Task: estimate the DD-RSH-CAM result for P on the N site in Si2ON2 in #36 (remark: this charge state isn't settled).
Answer: distance from the P atom to its nearest neighbour, Si (charge -4) 2.14 Å and displacement of the P atom from the lattice site (charge -4) 2.34 Å